Compound, Symmetry, System, Theory, Remark, Isotropic HFCC of ²⁹Si [MHz], b(²⁹Si) (A∥ = a + 2b) [MHz]
4H-carborundum, -, "F_C-B_C complex, 4H polytype, charge +1, spin 1/2, on the quasi-cubic site of C and the quasi-cubic site of C, about C1 symmetry, nucleus: Si with 3 C at 1.89 to 1.90 Å and 1 B at 1.96 Å, 6.32 Å from the atom with the most spin", DD-PBE0 on HSE06 geometries, this charge is never the stable one; the isotropic part lacks core polarization, -26.8, -1.81
diamond cubic Si, Fd-3m, "interstitial Si, charge +1, spin 1/2, about C3v symmetry, nucleus: Si with 6 Si at 2.41 to 2.53 Å, part of the defect and with the most spin", PBEsol on HSE06 geometries, this charge is never the stable one; the isotropic part lacks core polarization, -55.5, -19.7
β-Si3N4, P63/m, "Ge on N's site, charge 0, spin 1/2, on the N site with 3 Si at a mean 1.73 Å, about C3h symmetry, nucleus: Si with 4 N at 1.71 to 1.74 Å, 4.4 Å from the atom with the most spin, mean of 6 alike", DD-PBE0 on HSE06 geometries, this charge is never the stable one; the isotropic part lacks core polarization, -4.13, -0.48
sinoite (disilicon dinitride oxide), -, "Cu_Si defect, charge +1, spin 2, about C1 symmetry, nucleus: Si with 1 O at 1.61 Å and 3 N at 1.71 to 1.74 Å, 3.15 Å from the atom with the most spin, mean of 2 alike", DD-PBE0 on HSE06 geometries, the isotropic part lacks core polarization, 7.89, -0.23
α-quartz silicon dioxide, -, "H_i-P_Si complex, charge +1, spin 1/2, about C1 symmetry, nucleus: Si with 4 O at 1.59 to 1.68 Å, 2.83 Å from the atom with the most spin", DD-PBE0 on HSE06 geometries, this charge is never the stable one; the isotropic part lacks core polarization, 3.39, -0.70